We ran r2SCAN on a (110)-oriented GaTi2V2Se8 surface (Imm2) (terminated by 4 Se over TiV, from the bulk band edges) and found that its VBM depth below vacuum is 5.45 eV.

We ran r2SCAN+U on a (210)-oriented cubic rubidium nickel fluoride surface (Pm-3m) (terminated by 0.5 F (out of NiF2) over RbF0.5 (out of RbF) and NiF2, from the bulk band edges) and found that its VBM depth below vacuum is 6.98 eV.

When a (110)-oriented Zr2Pd2GaBi surface (I-42d) (terminated by Zr2Pd2GaBi over Zr2Pd2GaBi, from the bulk band edges) is calculated with HSE06, the VBM depth below vacuum is 4.24 eV.

We ran r2SCAN+U on the (11-20) surface of NiTiO3 (R3c) (ending in O over O and O, from the bulk band edges) and found that its VBM depth below vacuum is 6.73 eV.

We ran r2SCAN on a (10-10)-oriented hexagonal tungsten disilicide surface (terminated by a half-occupied layer of W over 2 Si, from the bulk band edges) and found that its VBM depth below vacuum is 3.94 eV.

When the (100) surface of barium trimolybdate (BaMo3O10) (P21/c) (terminated by 2 O over O, from the bulk band edges) is calculated with r2SCAN, the VBM depth below vacuum is 7.62 eV.

We ran r2SCAN on a (001)-oriented Y3In5S12 surface (P21/m) (terminated by S over InS, from the bulk band edges) and found that its VBM depth below vacuum is 6.73 eV.

When the (110) surface of In2S3 (I41/amd) (ending in half a plane of In3S6 over In, from the bulk band edges) is calculated with r2SCAN, the VBM depth below vacuum is 6.59 eV.

We ran HSE06 on a (110)-oriented AgCuInGaTe4 surface (I-4) (terminated by CuInTe2 over Te, from the bulk band edges) and found that its VBM depth below vacuum is 5.28 eV.

We ran r2SCAN+rVV10 on the (100) surface of Cd5TeS4 (I-4m2) (ending in Cd5TeS4 over Cd5TeS4, from the bulk band edges) and found that its VBM depth below vacuum is 5.68 eV.

We ran r2SCAN on a (103)-oriented Sr3V2H2O5 surface (Immm) (terminated by H over Sr and VO, from the bulk band edges) and found that its VBM depth below vacuum is 3.43 eV.

We ran r2SCAN on a (11-1)-oriented AgAlSeS surface (Cc) (terminated by Ag over S, from the bulk band edges) and found that its VBM depth below vacuum is 5.89 eV.